WC-type NbN, (11-20) facet, 10.3-Å-thick slab / DFT (PBEsol) / surface energy: 3.21 J/m^2
BP, S incorporated on the P sublattice (SP) in a sheet, sublattice concentration 1/16 / DFT (PBEsol) (remark: doubtful: the moment doesn't fit the electron count, so bands are partly filled on this k-mesh) / total spin magnetic moment of the cell: 0.501 μ_B / largest atomic spin magnetic moment: 0.028 μ_B
zinc blende GaP, (110) facet, 3.9-Å-thick slab / revPBE (remark: doubtful: it includes the strain energy of another functional's geometry) / surface energy: 0.48 J/m^2 [measured: surface energy 1.9 J/m² (zinc-blende, (110) face)]
LiAgPdH2 [Cmcm] / DFT (r2SCAN) / computed E_gap: 0.00 eV